Simulation summary

According to PET-OMat-S+D3(BJ) (machine-learned potential), a tellurium atom occupying a phosphorus lattice site (site 3 of 4) in AlIn5P4As2 in Pm, #6 (1 out of 16) has a substitutional energy of 0.10 eV.
At the MACE-MPA-0 (machine-learned potential) level, Se substituting for S in Lu2FeS4 in Fd-3m (1 in 16) shows a substitutional energy of 0.35 eV.
According to MACE-MPA-0 (machine-learned potential), N substituting for S (site 5 of 7) in Cd2Zn5S7 in R3m (1 in 21) has a substitutional energy of 2.96 eV.
According to vdW-DF3-opt2, a cadmium atom occupying an indium lattice site in AlInP2 in I-42d, #122 (1 out of 8) has a substitutional energy of 1.10 eV.
At the DFT-PBEsol level, a magnesium atom occupying an indium lattice site (site 1 of 3) in In7Te10 in R32, #155 (1 out of 14) shows a substitutional energy of -0.03 eV.
According to DFT-HSE06, a gallium atom occupying a silicon lattice site (site 2 of 2) in ZrHf2Co6Si6 in Fmmm, #69 (1 out of 18) has a substitutional energy of 1.30 eV.
According to DFT-PBEsol, P substituting for O in MoO2 in Fm-3m (1 in 32) (remark: doubtful: the cell isn't fully relaxed) has a substitutional energy of 6.17 eV.
According to MS-B86bl, a zirconium atom occupying a hafnium lattice site (6-fold site) in Ga2IrHf5 in Fmmm, #69 (1 out of 20) (remark: doubtful: it includes the strain energy of another functional's geometry) has a substitutional energy of -0.10 eV.